Calculated properties

Crystal, Space group, System, Theory, Remark, Result
isolated slab with 6 metal-atom layers built from bulk ferroelectric Pca21 HfO2 in the (100) orientation, -, "polar along c, each face carrying 3 H2O per 25 Å² surface cell", r2SCAN+rVV10, not checked against measurements; some molecules are loosely bound and turn easily; sensitive to the arrangement of H, change from the bulk in the spacing between cation layers 1 and 2 (counted from the face with the higher vacuum level) 0.1 %; change from the bulk in the spacing between cation layers 2 and 3 (counted from the face with the higher vacuum level) 0.0 %; change from the bulk in the spacing between cation layers 3 and 4 (counted from the face with the higher vacuum level) 0.0 %; change from the bulk in the spacing between cation layers 4 and 5 (counted from the face with the higher vacuum level) 0.0 %; change from the bulk in the spacing between cation layers 5 and 6 (counted from the face with the higher vacuum level) 0.1 %
cyclo[CH2CH2CH2CH2CH2CH]* → cyclo[CH2CH2CH2CH2CHCH]* + H* on Si-terminated C54-TiSi2(111), -, -, harmonic transition-state theory on optB88-vdW//rev-vdW-DF2, the same calculation in rev-vdW-DF2 missed its lab check on barriers, "log10 of the forward rate constant in s⁻¹ (200 °C) -0.9; log10 of the forward rate constant in s⁻¹ (300 °C) 1.4; log10 of the forward rate constant in s⁻¹ (400 °C) 3.1; log10 of the backward rate constant in s⁻¹ (300 °C, per site at unit coverages) 4.3"
PZT 50/50, R3m, "Mo_Pb, substitutional site 3a, coordination number 9 with O ligands, mean bond length at the site 2.77 Å", HSE06, -, "distance from the Mo atom to its nearest neighbour, O (charge -1) 2.11 Å; displacement of the Mo atom from the lattice site (charge -1) 1.43 Å; distance from the Mo atom to its nearest neighbour, O (charge -2) 2.11 Å; displacement of the Mo atom from the lattice site (charge -2) 1.39 Å; distance from the Mo atom to its nearest neighbour, O (charge -4) 2.14 Å; displacement of the Mo atom from the lattice site (charge -4) 1.41 Å"
wurtzite AlN with Mg on 4.17% of the cation sites and O on 4.17% of the anion sites, -, "stress-free, one quasi-random Al46Mg2N46O2 cell", GGA-PBEsol, -, static permittivity perpendicular to c (at fixed strain) 8.21; static permittivity along c (at fixed strain) 9.87
"Al/W co-substituted Hf0.5Zr0.5O2 (monoclinic, P21/c) with cation fractions of 12.5% and 6.25%, respectively", -, "zero stress, one Hf13Zr13Al4W2O64 special quasirandom structure (SQS)", GGA-PBEsol, not checked against measurements, shortest edge of the pseudocubic cell 5.068 Å; middle edge of the pseudocubic cell 5.103 Å; longest edge of the pseudocubic cell 5.295 Å
diamond cubic silicon, Fd-3m, "H_i-Pd_Si, charge state 0, total spin 1/2, approximate point group C1", HSE06, -, net spin on all the H atoms 0.02 electrons; net spin on all the Pd atoms 0.18 electrons; net spin on all the Si atoms 0.79 electrons
the aqueous oxidation of the Si-Si bond of SiH2(OH)-SiH2BH3⁻ (a cluster model of boron-doped silicon) by peracetic acid, -, "3 further explicit waters, etchant at 1 mol/L, multistep oxidation", ωB97M-V/SMD//B3LYP-D4, this method missed its lab check, "electronic energy of the reactant complex relative to the separated reactants -42.1 kJ/mol; electronic energy of the first transition state relative to the separated reactants (Si-O forms) 28.8 kJ/mol; electronic energy of the intermediate relative to the separated reactants (adduct) -14.6 kJ/mol; electronic energy of the second transition state relative to the separated reactants (2 Si-O bonds form, Si-Si breaks and O-O breaks) 46.4 kJ/mol; electronic energy of the product complex relative to the separated reactants -587.4 kJ/mol"
amorphous InGaZnO4 generated with a cooling rate of 3 K/ps, -, "O atom (bonded to 3 Ga; 3.08 Å from the defect) at an O vacancy holding one H (charge +1; as H on metal; the missing O was bonded to 2 In and 1 Zn; nearest metals Zn at 1.8 Å, In at 2.1 Å, In at 2.1 Å, Ga at 3.3 Å and Zn at 3.5 Å)", r²SCAN, "not checked against measurements; a learned potential made the glass; without the cell's charged background, about 0.2 eV higher per unit of positive charge; with the core hole its sign may differ", initial-state O 1s binding-energy shift (relative to its element's mean in the defect-free film) 0.46 eV; initial-state O 1s binding-energy shift (relative to the same atom without the defect) 0.12 eV
"(010) surface of β-Ga2O3, hydroxylated with 5.8 terminal and 5.8 bridging OH groups per nm², following adsorption of 2.9 HCl per nm²", -, "reaction HCl(g) → HCl(surface, split or whole), 1.37 nm² surface cell", RPBE//r2SCAN+rVV10, not checked against measurements, mean reaction energy (from zero up to this coverage) -0.65 eV; mean reaction energy (from 1.5 per nm² up to this coverage) -0.56 eV
"stack of MoS2, WS2 and WS2 (bottom to top) in AbA CaC BcB stacking", -, "stacking sequence read from the bottom up, capital letters denote anions, lattice-matched by strain", optB86b-vdW, not checked against measurements, lattice constant 3.166 Å; interlayer binding energy (per interface) 25.03 meV/Å²; electrostatic potential step (vacuum above minus below) 150.7 mV; out-of-plane 2D polarization (positive upward) 1.334 pC/m
gaseous NiCpF, -, name: (cyclopentadienyl)fluoronickel, ωB97M-V//ωB97X-D3(BJ), spin-contaminated, C 2p share of the orbital emptied by vertical ionization 85 %; Ni 3d share of the orbital emptied by vertical ionization 11 %; root-mean-square radius of the orbital emptied by vertical ionization 1.8 Å
gas-phase dissociative ionization e⁻ + MgH(OiPr) → MgH⁺ + OiPr + 2 e⁻, -, -, CCSD(T)//ωB97X-D3(BJ), not checked against measurements, thermochemical threshold energy at 0 K 11.28 eV
amorphous In-Ga oxide (In:Ga = 1:2), -, "H atom (neighbours Ga at 1.58 Å (which has 3 O), In at 2.20 Å (5 O); nearest O at 2.69 and 2.73 Å) at an O vacancy holding one H (charge 0; as H on metal; the missing O was bonded to 2 In and 1 Ga; nearest metals Ga at 1.6 Å, In at 2.2 Å, In at 2.7 Å, Ga at 3.1 Å and Ga at 3.4 Å)", LAK on r2SCAN geometries, not checked against measurements; a learned potential made the glass; this form is never the stable one in HSE06, isotropic ¹H hyperfine coupling 33.4 MHz; principal ¹H hyperfine value (smallest in size) 30.2 MHz; principal ¹H hyperfine value (middle in size) 31.8 MHz; principal ¹H hyperfine value (largest in size) 38.4 MHz
a-InGaZnO (In:Ga:Zn = 1:1:4), -, "O atom (bonded to 1 Ga and 3 Zn at 1.86 to 2.10 Å), non-defective cell, melt-quench realization 2", r2SCAN with semicore states, "such values missed their lab check; a learned potential made the glass; the sign means little, as η is near 1", quadrupole coupling C_Q of ¹⁷O -2.77 MHz
elementary step Si2H6_ad → 2 SiH3_ad on Mo(110) with a Br precoverage of 3.6 × 10¹⁴ atoms/cm², -, surface cell area 1.12 nm², r2SCAN+rVV10//rev-vdW-DF2, "the same calculation in rev-vdW-DF2 missed its lab check on clean surfaces' barriers; an adsorbed state may be short-lived; only an estimate, as no saddle converged; further bonds break past the saddle; the top lies below the separated reactants or products", reverse activation barrier from the separately adsorbed products 2.44 eV
(0001) surface of β-Si3N4 with NH2 and NH coverages of 6.0 and 6.0 nm⁻², -, "C atom (in C10H14IrO4; bonded to O and 2 C; one of 4 alike) of the adsorbed product of the step N-H* + Ir(acac)3 → N-Ir(acac)2* + Hacac, surface concentration Γ = 0.67 nm⁻²", HSE06 ΔSCF on r2SCAN+rVV10 geometries, "not checked against measurements; the product may have lower forms; less sure, as electrons probably drifted into a level that the hole pulls down", core-level C 1s binding-energy shift (relative to C bonded to O and 2 C in gaseous Ir(acac)3) -0.79 eV
a-InGaZnO (In:Ga:Zn = 2:1:1), -, "Zn atom (bonded to 4 O; 2.87 Å from the defect) at an O vacancy (charge +2; the missing O was bonded to 3 In and 1 Zn; nearest metals In at 2.2 Å, In at 2.2 Å, In at 2.4 Å, Zn at 2.9 Å and In at 3.6 Å)", LAK on r2SCAN geometries, such values missed their lab check; a learned potential made the glass; includes a lasting rearrangement of the glass, quadrupole coupling C_Q of ⁶⁷Zn -32.3 MHz
a free-standing (110) film of 5 cation layers cut from zinc blende (F-43m) AlN, -, "indexed on a 4.4 × 4.4 × 4.4 Å cell, bare", r2SCAN on r2SCAN+rVV10 geometries, not checked against measurements, surface energy (mean of both faces) 2.56 J/m2; energy relative to the bulk wurtzite (P63mc) phase 906.6 meV per cation; energy of the crystal that it was cut from relative to the bulk wurtzite (P63mc) phase 48.1 meV per cation; magnitude of the difference between its faces' vacuum levels 0.00 eV
CH3CHNCH3(a) → CH3CNCH3(a) + H(a) on NiSi(111)-Ni/Si, -, -, rev-vdW-DF2, not checked against measurements, reaction energy (each species adsorbed separately) -0.02 eV
aqueous half-reaction [RuO3(OH)(H2O)] + H⁺ + e⁻ ⇌ [RuO(OH)4], -, -, ωB97M-V/C-PCM//B3LYP-D4 with no outer waters, the same calculation in ωB97M-V/SMD missed its lab check, standard reduction potential vs SHE 2.04 V
Si-Ge bond breaking by HF2⁻(aq) in SiGe modeled as a SiH2(OH)-GeH3 cluster, -, "extra explicit waters: 3, etchant: 1 M, mechanism: associative", B3LYP-D4/C-PCM, this method missed its lab check; ωB97M-V's barriers for Ge and SiGe are far above those from measured etch rates, Gibbs energy rise at 25 °C (between the two points that set ωB97M-V's barrier) 51.9 kJ/mol
bixbyite indium oxide, -, "O_i-Si_In, net charge -1, at the In lattice position having 6 O atoms 2.13 to 2.23 Å away", r²SCAN, "such values missed their lab check, which had only other elements", "initial-state In 3d binding-energy shift from the perfect crystal (one atom 2.6 Å from the defect's centre) 0.14 eV; initial-state In 3d binding-energy shift from the perfect crystal (one atom 2.7 Å from the defect's centre, the lower in value of 2 sorts there) -0.31 eV; initial-state In 3d binding-energy shift from the perfect crystal (one atom 2.7 Å from the defect's centre, the higher in value of 2 sorts there) 0.08 eV; initial-state In 3d binding-energy shift from the perfect crystal (one atom 3.5 Å from the defect's centre) -0.46 eV; initial-state In 3d binding-energy shift from the perfect crystal (one atom 4.7 Å from the defect's centre) -0.66 eV; initial-state In 3d binding-energy shift from the perfect crystal (one atom 4.9 Å from the defect's centre) -0.69 eV"
"wurtzite ZnO, 180° domain wall, (21-30) wall plane", -, "IDB* structure, kink-kink separation 2.5 cells, kink-mediated wall motion using the existing kinks, ε_biax = -1% (⊥ polar axis)", LDA on r2SCAN+rVV10 geometries, not checked against measurements, wall energy 228.2 mJ/m²; barrier for the whole wall to move one step 111.2 mJ/m²
the gas-phase dissociative ionization e⁻ + Mo(CO)(CNMe) → Mo(CO)⁺ + CNMe + 2 e⁻, -, CNMe: methyl isocyanide, ωB97M-V//ωB97X-D3(BJ), "not checked against measurements; unsure, as CCSD(T) disagrees; a ground state's spin is unsure", thermochemical threshold energy at 0 K 7.69 eV